Calculated properties

According to r2SCAN meta-GGA, MgCd₄Te₅ (space group R3m) has an average electron effective mass of 0.11 m0.
According to DFT (PBEsol), Sc6YInO12 (space group R-3) has an elastic stiffness c33 of 243.4 GPa, an elastic stiffness c44 of 72.61 GPa, a Hill-averaged Poisson ratio of 0.318, a speed of sound (longitudinal, polycrystalline) of 7.726 km/s, a transverse acoustic velocity vT in polycrystalline form of 3.993 km/s and a ΘD (elastic) of 576.0 K.
According to HSE12s, AuLiNi₆Pt₄ (space group I4/mmm) has a calculated band gap of 0.0 eV.
At the r2SCAN meta-GGA level, Ga3Al2N4P (space group R3m) shows a mean atomic volume of 12 Å^3/atom.
According to DFT-LDA, Fe2Co (space group Cmmm) has a total magnetic moment per atom of 2.2 μB per atom.
At the r2SCAN meta-GGA level, TiZr₄TaN₆ (space group P4mm) shows a calculated density of 8.201 g/cm3, an average nearest-neighbor distance ⟨dNN⟩ of 2.191 Å, a unit-cell parameter a of 3.187 Å, a unit-cell edge length c of 13.51 Å and an average distance from the Ta site to its 6 nearest neighbors of 2.230 Å.
According to r2SCAN meta-GGA, NiCoAu₁₀ (space group I4/mmm) (remark: not the ground state) has a mean atomic volume of 17 Å^3/atom.
At the r2SCAN meta-GGA level, Al₃Ga₂As₅ (space group Cm) (remark: without LO-TO splitting) shows a maximum zone-center phonon frequency (no LO-TO splitting) of 372 cm-1.
At the DFT-LDA level, W₂MoNb (space group P4/mmm) (remark: doubtful: it includes the strain energy of another functional's geometry) shows an excess enthalpy over a mechanical mixture of P4/mmm NbW₃ and P4/mmm NbMo₃ of 12.02 meV/atom.
At the DFT (PBEsol) level, Ga2Al2Bi3Sb (space group C2) shows a Hill-averaged shear modulus GH of 23.44 GPa, a Young's modulus E in the Hill approximation of 59.87 GPa, a highest Γ-point phonon frequency of the simulation cell of 293.3 cm-1, an excess enthalpy over a mechanical mixture of I-42d GaAlBi₂ and I-42d GaAlSb₂ of 3.190 meV/atom, a Hill-averaged Poisson ratio of 0.277 and a speed of sound (longitudinal, polycrystalline) of 3.476 km/s.
According to AM05, CMo₂ (space group P-3m1) (under biaxial strain of +1.5% in the (10-10) plane) has a lowest zone-center optical phonon frequency (negative if imaginary) of 189.6 cm-1.
According to r2SCAN meta-GGA, Cd4ZnSe2Te3 (space group R3m) has a lowest zone-center optical phonon frequency (negative if imaginary) of 21.98 cm-1.